DFT results

CoTa5 (space group Cmmm), (100)-oriented surface, t_film = 9.1 Å | r²SCAN | work function φ: 4.65 eV
CuPtNb (space group P-6m2), (11-20)-oriented surface, t_film = 8.6 Å | BEEF-vdW | work function φ: 4.85 eV